Computed values

| Crystal | Case | Method | r(Cr–N_ring) [Å] | Shortest Cr–OH2 bond length [Å] | max. chromium–water bond length r(Cr–O_w) [Å] |
|---|---|---|---|---|---|
| aqueous [Cr(C3H4N2)2(H2O)4]³⁺ | octahedral, quartet, ligand bound by 2 ring N, protonated at ring N ×2; ligand, in any protonation state: imidazole | B3LYP-D4/C-PCM with no outer waters | 2.010 | 2.008 | 2.037 |